DFT results

According to DFT (r2SCAN), tetragonal ThCu2Ge2 in I4/mmm, #139 has a field gradient Vzz (Th) of 6.68 ×10²¹ V/m², a field gradient's asymmetry (Th) of 0.00, a quadrupole coupling size (Th) of 502 MHz, a highest NQR line (Th) of 151 MHz, a field gradient Vzz (Cu) of -1.40 ×10²¹ V/m² and a field gradient's asymmetry (Cu) of 0.00.

At the DFT (r2SCAN) level, monoclinic NiCoS4 in P21/c, #14 shows a field gradient Vzz (Ni) of -1.48 ×10²¹ V/m², a field gradient's asymmetry (Ni) of 0.49, a quadrupole coupling size (Ni) of 5.79 MHz, a highest NQR line (Ni) of 3.01 MHz, a field gradient Vzz (Co) of -2.30 ×10²¹ V/m² and a field gradient's asymmetry (Co) of 0.75.